Computed values

Q: What does r²SCAN give for a neutral S vacancy (VS) in Pd3SrS4 in No. 223 (S-rich growth conditions)?
A: The defect formation energy is 2.52 eV.